We ran r2SCAN on r2SCAN+rVV10 geometries on a surface N atom (bonded to 3 Si; 2.0 Å below the adsorbate-free surface's top heavy atom; N-Si 1.75 to 1.77 Å) beside intact adsorbed Hf(NMe2)4 on bare (10-10) β-Si3N4 (0.76 nm⁻² coverage) (remark: at best metastable, as a reacted form is lower; a bond of the surface opens) and found that its Bader charge on N in the ground state is -2.31 e and its Q_Bader of N (final state, incl. core-hole charge) is -1.74 e.